Simulation summary

* tetragonal RhTi: r2SCAN+rVV10 E<sub>form</sub> -0.79 eV per atom; vs measured: RhTi (phase not stated): formation enthalpy = -143 kJ/mol (calorimetry at 1400 K, high-temperature mixing calorimetry)
* TiScSe<sub>4</sub> (P2/m): optB86b-vdW E<sub>form</sub> -1.22 eV per atom
* Ta<sub>3</sub>C (R-3m): r2SCAN E<sub>form</sub> -0.42 eV per atom
* Nb<sub>2</sub>Se<sub>3</sub> (P2<sub>1</sub>/m): r2SCAN+rVV10 E<sub>form</sub> -1.02 eV per atom
* double perovskite WCoCa<sub>2</sub>O<sub>6</sub>: r2SCAN+U E<sub>form</sub> -2.63 eV per atom
* Rb<sub>4</sub>OI (Cmcm): r2SCAN+rVV10 E<sub>form</sub> -1.14 eV per atom
* YMgCo2Ni2 (Imm2): PBEsol E<sub>form</sub> -0.24 eV per atom
* NiMgSb<sub>2</sub> (P-3m1): r2SCAN E<sub>form</sub> -0.27 eV per atom
* NiMgLa<sub>2</sub>O<sub>6</sub> (C2/m): r2SCAN+U E<sub>form</sub> -2.83 eV per atom
* Ag<sub>32</sub>ZrSc<sub>31</sub> (Im-3m): PBEsol E<sub>form</sub> -0.30 eV per atom
* Y3Au4Ga7 (Immm): r2SCAN E<sub>form</sub> -0.66 eV per atom
* MgSc2Te4 (R-3m): r2SCAN+rVV10 E<sub>form</sub> -1.26 eV per atom
* Co<sub>4</sub>MnGe<sub>6</sub> (I-42m): r2SCAN E<sub>form</sub> -0.07 eV per atom
* NiBaGe (Pnma): r2SCAN E<sub>form</sub> -0.55 eV per atom
* Y<sub>8</sub>Si<sub>7</sub>O<sub>28</sub>S (Cm): r2SCAN0 E<sub>form</sub> -3.40 eV per atom
* NbZr<sub>15</sub>O<sub>32</sub> (P1): r2SCAN E<sub>form</sub> -3.67 eV per atom
* In<sub>2</sub>MgAg<sub>2</sub>S<sub>5</sub> (C222<sub>1</sub>): r2SCAN E<sub>form</sub> -0.79 eV per atom
* IrMg<sub>2</sub>Si (P6<sub>3</sub>/mmc): r2SCAN E<sub>form</sub> -0.64 eV per atom
* SnPtS (P2<sub>1</sub>3): HSE06 E<sub>form</sub> -0.68 eV per atom
* Al<sub>2</sub>PbO<sub>5</sub> (Cmcm): r2SCAN E<sub>form</sub> -2.31 eV per atom
* SnHgTl<sub>2</sub>Te<sub>4</sub> (I-42m): r2SCANh E<sub>form</sub> -0.33 eV per atom
* Na<sub>4</sub>GaTiSi<sub>2</sub>O<sub>12</sub>P (Cc): r2SCAN E<sub>form</sub> -2.63 eV per atom
* Al<sub>6</sub>Fe (Cmcm): r2SCAN E<sub>form</sub> -0.13 eV per atom
* In5SnSb3Te (P1): HSE06 E<sub>form</sub> -0.22 eV per atom